Simulation summary

CeN2Ra in P6_3/mmc by r2SCAN shifted to the HSE06 gap -> refractive index in the long-wavelength limit 2.99, ε_inf 8.94, n at 589 nm 3.90, Δn(λ → ∞) 0.036, birefringence at 589 nm 0.210, energy at which direct absorption first reaches 1 per micrometre 1.78 eV